Calculated properties

HSE06 run on Sr4Au2N(001) surface (I4/mmm), 15.7 Å thick film finished: calculated E_g = 0.00 eV
r2SCAN run on Ti2Si3 (P63/mmc), Mn_Ti center, on 1 of 16 sublattice sites finished: lattice parameter a = 3.584 Å, c = 14.80 Å, average distance from the dopant site to its 7 nearest neighbors = 2.565 Å, relative change in mean atomic volume = -0.480 %
PBEsol+D3(BJ) run on Cd3Zn3Te4Se2 (Cm) (remark: doubtful: it includes the strain energy of another functional's geometry) finished: enthalpy of formation = -0.33 eV/atom
PBEsol run on MnFe2Ni(11-20) surface (R-3m), 3.6 Å thick film (remark: doubtful) finished: γ_surf = 2.94 J/m²
DD-r2SCANH run on Y3CuSiS7 (P63), As_S center (site 2 of 3), on 1 of 14 sublattice sites finished: calculated largest gap near E_F = 1.286 eV, calculated energy gap between occupied and unoccupied states = 0.895 eV, net μ_spin per cell = 1 μ_B, maximum atom-resolved spin moment = 0.283 μ_B
r2SCAN run on Rh2AuIn (P4/mmm), Ga substituting for Au, 25% Ga finished: lattice parameter a = 4.408 Å, c = 3.263 Å, average distance from the dopant site to its 8 nearest neighbors = 2.610 Å, relative change in mean atomic volume = -1.312 %
r2SCAN+D3(BJ) run on ZrTe3 (P21/m), P substituting for Te (site 3 of 3), 1 in 24 finished: density of states within about 0.4 eV of the Fermi energy = 0.286 states/eV per atom
PBEsol run on Ti2CSb(10-10) surface (P63/mmc), 11.1 Å thick film (remark: doubtful: the cell isn't fully relaxed) finished: electron work function = 3.39 eV
r2SCAN run on Ni3Fe(11-20) surface (R-3m), 3.7 Å thick film finished: density of states within about 0.2 eV of the Fermi energy = 0.824 states/eV per atom, spin polarisation in the vicinity of the Fermi level = -62.92 %, maximum atom-resolved spin moment = 3.170 μ_B
r2SCAN run on D022 vanadium trialuminide, Ag_Al center (site 1 of 2), on 1 of 27 sublattice sites finished: substitution energy = 1.41 eV
PBEsol run on antiferrodistortive strontium titanium oxide, Re_Ti center, on 1 of 8 sublattice sites (remark: doubtful: the moment doesn't fit the electron count, so bands are partly filled on this k-mesh) finished: net μ_spin per cell = 2.506 μ_B, maximum atom-resolved spin moment = 1.004 μ_B
r2SCAN run on ZnN6 (C2), Fe_Zn center, on 1 of 4 sublattice sites finished: net μ_spin per cell = 4 μ_B, maximum atom-resolved spin moment = 3.314 μ_B